First-principles data

compound  symmetry  method  result  lab value
CsCl-type CsBr  Pm-3m, No. 221  r2SCAN+rVV10  C11 33.5 GPa; C12 10.4 GPa; C44 10.9 GPa  C11 = 30 GPa (300 K), C12 = 8.4 GPa (single crystal, 293 K, ultrasonic), C44 = 7.6 GPa (single crystal, 298 K, adiabatic)
BaMgRhZn₂  P4/mmm, No. 123  r2SCAN meta-GGA  DOS(EF) 0.56 per eV per atom  -